First-principles data

We ran HSE06 on r2SCAN geometries on an In atom (bonded to 5 O and 1 H; to 6 O without the defect; 2.18 Å from the defect) at an O vacancy holding one H (charge +1; as H on metal; the missing O was bonded to 3 In and 1 Ga; nearest metals In at 2.1 Å, In at 2.2 Å, Ga at 2.3 Å, In at 2.3 Å and Ga at 3.3 Å) in amorphous InGaZnO4 (remark: such values missed their lab check, which had only other elements; a learned potential made the glass) and found that its quadrupole coupling C_Q of ¹¹⁵In is -121 MHz.